Calculated properties

r2SCAN+rVV10 gives monoclinic Bi3S6Sb (space group P2_1/m, No. 11) an energy above the hull (EAH) of 32 meV/atom, a crystal binding energy relative to isolated atoms of 3.28 eV/atom, a crystallographic density Dx of 6.02 g/cm³ and an E_form (SOC) of -0.289 eV/atom.

DFT (r2SCAN) predicts that triclinic CuF6Zr(010) surface (space group P-1, No. 2) (terminated by F over 2 F, from the bulk band edges) has a VBM depth below vacuum of 8.00 eV.

hybrid DFT (HSE06) predicts that the complex formed by a substitutional Mg impurity at the Zn site and a substitutional W impurity at the In site in monoclinic GaInO4Zn (space group P2/m, No. 10) (alloy with ordered site occupancy) (remark: Mg_Zn–W_In(+3) may not be converged) has a trap level Et − Ev (3+/2+) of 2.05 eV and a trap depth Ec − Et (3+/2+) of 0.93 eV.

PBE0 gives the complex formed by a substitutional O impurity at the N site and O at an interstitial site in β-N4Si3 (remark: the host may rearrange around O_i(-2)) a binding energy Eb for O_{N}^• + O_{i}′′ -> (O_{N}-O_{i})′ (energy cost of separating the pair) of 3.35 eV.